First-principles data

a polar Pca2_1 Hf0.5Zr0.5O2(111) slab between the (0001) faces of two ruthenium electrodes shorted together (6 cation planes thick, ordered alloy, hcp Ru strained to fit the film, abrupt single-domain model, polarization counted from cubic fluorite, with Al in place of the metal of the electrode's first plane at its top interface) was studied in PBEsol with a finer k-mesh on r2SCAN+rVV10 geometries (remark: not checked against measurements), where its energy difference between the polarities (polarized up minus down) equals 0.27 J/m².
the reaction cyclo[CH(CH3)CH2CH2CH2CH2]* → cyclo[C(CH3)CH2CH2CH2CH2]* + H* on Rh(100) was studied in harmonic transition-state theory on rev-vdW-DF2 (remark: this method missed its lab check on barriers), where its log10 of the forward rate constant in s⁻¹ (200 °C) equals 7.2, its log10 of the forward rate constant in s⁻¹ (300 °C) equals 8.1, its log10 of the forward rate constant in s⁻¹ (400 °C) equals 8.8, its log10 of the backward rate constant in s⁻¹ (300 °C, per site at unit coverages) equals 6.9 and its log10 of the reaction probability per collision from the gas (300 °C) equals -1.6.
the reaction N2H4* → 2 NH2* on Ru(10-15) precovered with 2.4 Me-amd per nm² (1.69 nm² cell, Me-amd: N,N'-dimethylacetamidinate) was studied in optB88-vdW//rev-vdW-DF2 (remark: the same calculation in rev-vdW-DF2 missed its lab check on clean surfaces' barriers), where its activation barrier from the adsorbed reactant equals 0.30 eV and its reverse activation barrier from the separately adsorbed products equals 2.32 eV.
A substitutional Al impurity at the Sc site next to an O monovacancy in cubic scandia in No. 206 (charge +1, C1 symmetry, atom: the defect's Al, with 5 O as neighbours) was studied in r2SCAN, where its single-atom (Einstein) wavenumber (stiffest axis, with all other atoms held) equals 429 cm-1, its single-atom (Einstein) wavenumber (middle axis, with all other atoms held) equals 403 cm-1 and its single-atom (Einstein) wavenumber (softest axis, with all other atoms held) equals 352 cm-1.
Within rev-vdW-DF2, SiH2I adsorbed on Ni/Si-terminated NiSi(111) precovered with 1.9 Me-amd per nm² (1.54 nm² cell, Me-amd: N,N'-dimethylacetamidinate) (remark: this method missed its lab check on clean surfaces; the layer rearranges into a higher form than its reference, and a lower one may exist; the search may have missed a lower arrangement of the layer; the clean surface's cell may differ in width) is found to have a change in adsorption energy from the clean surface (positive if weaker) of -0.02 eV.
A substitutional Ru impurity at the Zn site in wurtzite zinc(II) oxide (net magnetization 4 μB (q = +2), 5 μB (q = +1), metastable geometry for q = +2) was studied in HSE06 (remark: a lower electronic state was found; one vibration describes it poorly; such values missed their lab check), where its Huang Rhys factor (charge +2, from the geometry of charge +1) equals 37, its effective phonon energy (charge +2, along the +2/+1 configuration coordinate) equals 40 meV and its effective phonon energy (charge +1, along the +2/+1 configuration coordinate) equals 38 meV.
Within r2SCAN molecular dynamics, a recoiling Sb atom in Sb2Te3 (tetradymite structure, bonded to 6 Te, 140-atom cell at 0 K, at r2SCAN+rVV10's lattice, kicked along [-0.38 -0.62 1 0.15], 31° from pointing at a bonded neighbour, on a line that passes 1.5 Å from the Te atom 2.6 Å ahead) (remark: not checked against measurements) is found to have a threshold displacement energy (for any lasting damage) of 7.24 eV.
polar orthorhombic (Pca21) HfO2 with Y on 12.5% of the cation sites and compensating vacancies on 3.12% of the O sites (film orientation (001), biaxial strain 0%, one Hf28Y4O62 SQS, switching path: uniform, via tetragonal) was studied in r2SCAN (remark: the same calculation in r2SCAN+rVV10 missed its lab check; the tetragonal structure is distorted; real films switch at far lower fields), where its intrinsic coercive field from the path's steepest slope (forward) equals 10.8 MV/cm and its intrinsic coercive field from the path's steepest slope (backward) equals 9.7 MV/cm.
Within TASK on r2SCAN geometries, BAs (F-43m) at 3.12% Zn occupancy of the B site (1.1×10²¹ Zn atoms per cm³) (periodic charge-neutral doping, pristine r2SCAN lattice constants, SOC not included) (remark: not checked against measurements) is found to have a dopant scattering potential for holes (rms matrix element times cell volume, between states 0.66 Å⁻¹ apart and 0.48 eV from the band edge) of 120 eV Å³.
Interstitial Ti in MgZn3Se4 in P-43m (an ordered alloy) was studied in G0W0@r2SCAN + r2SCAN relaxation energies (remark: a lower state may be missing; less sure for a partly filled d or f shell; a charge may not be stable; an unsure finite-size correction; the host's gap may be too narrow; not converged with the cell's size; not checked against measurements), where its transition level above valence band (+4/+3) equals 0.53 eV.
Within PBEsol, indium(III) arsenide (InAs) in No. 216 (pure shear stress on the (111) plane in the [11-2] direction) is found to have a true shear stress (at 21% shear strain) of 2.81 GPa, a true shear stress (at 24.5% shear strain) of 3.00 GPa, a true shear stress (at 28% shear strain) of 3.12 GPa, a true shear stress (at 31.5% shear strain) of 3.14 GPa and a true shear stress (at 35% shear strain) of 3.06 GPa.
a single Cr adatom on Al(110) was studied in r2SCAN+rVV10 (remark: the adatom is metastable, as it's lower once it enters or rearranges the surface), where its energy change on exchange with a surface atom equals -0.673 eV.
a single zinc atom on the (100) face of iridium was studied in r2SCAN+rVV10, where its distance to the nearest Ir atom (at the easiest hop's saddle) equals 2.45 Å, its height above the clean surface's outermost atom (at the easiest hop's saddle) equals 2.02 Å, its Bader charge (at the easiest hop's saddle) equals 0.45 e and its magnitude of its Hirshfeld spin moment (at the easiest hop's saddle) equals 0.00 μB.
Within rev-vdW-DF2, SiH3CH3 adsorbed on the Si-terminated (112) surface of tetragonal WSi2 precovered with Si at 14.5 nm⁻² (lateral cell area: 1.24 nm²) (remark: the surface itself rearranges; the layer rearranges into a lower form than its reference; an adsorbed state may be short-lived; the search may have missed a lower arrangement of the layer) is found to have a C-H bond length within the adsorbate of 1.10 Å, a C-Si bond length within the adsorbate of 1.88 Å and a longest Si-H bond length within the adsorbate of 1.50 Å.
Within r2SCAN, yttria (Y2O3) in No. 206 (C-type structure, uniaxial tensile stress along [100]) is found to have a volume change (at 1% tensile strain) of 0.3 %, a volume change (at 2.5% tensile strain) of 0.8 %, a volume change (at 5% tensile strain) of 1.8 %, a volume change (at 7.5% tensile strain) of 2.7 %, a volume change (at 10% tensile strain) of 3.7 % and a volume change (at 12.5% tensile strain) of 4.9 %.
Within RPBE, Ru substitution for Cu at the (112)[1-10] symmetric tilt GB in CuAl2 (θ phase) (one segregated atom for every 0.83 nm² of boundary) (remark: not checked against measurements; the fracture surfaces are metastable) is found to have a Rice-Wang change in the work of separation per solute atom (negative if embrittling) (solute at its most stable site on either fracture surface) of 0.68 eV.